DFT results

r²SCAN run on rhombohedral Ba4HfO6 (space group R-3c) finished: formation energy from the elements = -3.1 eV per atom
r²SCAN run on tetragonal Ni2Ir3Zn3 (space group P4/mmm) finished: formation energy from the elements = -0.2 eV per atom
r2SCAN+rVV10 run on Ca3OBr6 (space group P-3) finished: formation energy from the elements = -2.1 eV per atom
r²SCAN run on Hf3TaMo4C8 (space group P2/m) finished: formation energy from the elements = -0.6 eV per atom
r2SCAN+rVV10 run on triclinic SnTaS3 (space group P1) finished: formation energy from the elements = -0.9 eV per atom
r2SCAN+rVV10 run on orthorhombic KCuHfTeSe2 (space group Cmcm) finished: formation energy from the elements = -1.1 eV per atom
r²SCAN run on tetragonal V2W2IrPt3 (space group I-4m2) finished: formation energy from the elements = -0.4 eV per atom
r²SCAN run on tetragonal Co2Pd3 (space group I4/mmm) finished: formation energy from the elements = 0.0 eV per atom
r²SCAN run on tetragonal Mn2RuAg (space group I4/mmm) finished: formation energy from the elements = 0.0 eV per atom
r²SCAN run on orthorhombic LiBe2BO4 (space group Pnma) finished: formation energy from the elements = -2.8 eV per atom
r²SCAN run on monoclinic Sc8InSe6S6 (space group C2/m) finished: formation energy from the elements = -1.9 eV per atom
r2SCAN+D4 run on rhombohedral La6Ge(OH)2As4 (space group R-3m), no spin finished: formation energy from the elements = -1.7 eV per atom